Computed values

Calculations on [Pb(HPO4)(H2O)3] (solvent: water) (pyramidal, with the ion at the apex, singlet, ligand bound by 1 phosphoryl O, protonated at phosphoryl O; ligand, in any protonation state: phosphate) with B3LYP-D4/C-PCM with 12 explicit outer waters yield a mean bond length from Pb to the ligand's phosphoryl O of 2.348 Å, a mean bond length from Pb to water of 2.577 Å, a number of hydrogen bonds donated to the outer waters of 5 and a number of hydrogen bonds accepted from the outer waters of 7.